DFT results

Crystal & Symmetry & Case & Theory & Remark & ΔH$_f$ [eV atom⁻¹] \\
\hline
Zn2SeTe & R3m & - & MACE-MPA-0 (machine-learned potential) & - & -0.58 \\
ReTiS$_4$ & P$\bar{6}$m2, no. 187 & - & rev-vdW-DF2 & - & -0.88 \\
ScLi & P4/nmm, no. 129 & P4/nmm order with 17% unlike pairs & PET-OMat-S (machine-learned potential) & - & 0.06 \\
ordered Ga$_{0.5}$In$_{0.5}$YN$_2$ & P2/m, no. 10 & - & LDA & - & -1.31 \\
Pd$_3$Pt$_3$La$_2$ & P$\bar{4}$m2, no. 115 & - & LDA & - & -0.82 \\
indium suboxide & Pn$\bar{3}$m, no. 224 & - & MACE-MPA-0 (machine-learned potential) & - & -0.54 \\
Si2VMo2N5 & R3m & - & r²SCAN & doubtful: it includes the strain energy of another functional's geometry & -0.53 \\
PbCP$_2$H$_5$I$_3$ & Amm2, no. 38 & - & PBE+D3(BJ) & doubtful: it includes the strain energy of another functional's geometry & -0.07 \\
PdTiSi$_2$ & Pmn2$_1$, no. 31 & - & GGA-PBEsol & - & -0.60 \\
GaIn$_2$S$_3$ & Immm, no. 71 & - & GGA-PBEsol & doubtful: it includes the strain energy of another functional's geometry & -0.44 \\
Sb10Te3 & R-3m & - & r2SCAN+rVV10 & doubtful: it includes the strain energy of another functional's geometry & -0.04 \\
ordered Hf$_{0.75}$Zr$_{0.25}$Se$_2$ & P$\bar{1}$, no. 2 & - & r2SCAN+rVV10 & doubtful: it includes the strain energy of another functional's geometry & -1.56 \\